r2SCAN+D3 gives Y3Fe5O12 (space group Ia-3d) a K0 of 168 GPa. Measurements on it find a bulk modulus of 163.97 GPa (garnet, cubic, 293 K, adiabatic, from single-crystal elastic constants, ultrasonic pulse).
vdW-DF3-opt2 gives NbI5 (space group P-1) a formation energy per atom of -0.43 eV atom⁻¹. In experiments on NbI5 (phase not stated), the formation enthalpy is -270 kJ/mol (298 K).
MS2 gives CeAl2 (space group Fd-3m, cubic) a net magnetic moment μ of 0.35 μB per atom.
r2SCANh gives CaSi2B2O8 (space group Pnma) a computed VBM–CBM gap of 7.43 eV.